Computed values

Within PBE0-D3(BJ)//ωB97X-D3(BJ), the pre-reactive complex for gas-phase ligand exchange between MoHCl$_3$ and BH$_3$ to form MoH$_2$Cl$_2$ and BH$_2$Cl (total spin 1) (remark: not checked against measurements) is found to have an enthalpy change from the free reactants at 298 K of -127.1 kJ mol⁻¹.

An ordered monolayer of C6H6O (R-OH → RO* + ½ H2, R = phenyl) on unmodified ruthenium (0001) (3.97 molecules/nm², 2 per cell) was studied in rev-vdW-DF2 (remark: this kind of calculation missed its lab check; a ring has leant over, and binds through its carbons), where its monolayer thickness (top atom of the uncoated surface to top atom of the molecules, excluding H) equals 3.7 Å.